## Sr₂CoTeO₆ (P2₁/c)
r2SCAN+U, with HSE06's ε∞ results
maximum zone-center phonon frequency with LO-TO splitting: 740 cm⁻¹
Pekar factor 1/ε_∞ − 1/ε_0: 0.196

## Sb4Se3S3 (P21/m)
r2SCAN+rVV10 with independent particles and HSE06's gap, where absorption reaches 1 per μm results
remark: by direct transitions alone, 0.15 eV above the indirect gap
absorption onset (α = 1 μm⁻¹): 1.68 eV

## spinel CdIn2O4 (Fd-3m)
r2SCAN results
lattice thermal conductivity along the most conductive direction at 300 K (BTE, r2SCAN): 16.54 W/m·K

## Ba3Te2O9 (R-3c)
r2SCAN results
optical dielectric constant calculated with r2SCAN: 3.63

## PdAuSb2 (P-3m1)
r2SCAN results
K_0: 99 GPa

## HgCd₂Te₂Se (Cmc2₁)
r2SCAN+rVV10 results
average volume per atom: 32.6 A^3/atom

## Zn₂SiS₄ (I4̄)
Meep, on r2SCAN with the gap of HSE06 results
ER of the wire-grid polarizer (WGP) at 193 nm: 33.4 dB
pass-axis transmittance of the wire grid at 193 nm: 21 %

## NiTi₂O₅ (Cmcm)
r2SCAN results
shear modulus μ: 74 GPa
Young's modulus E: 196 GPa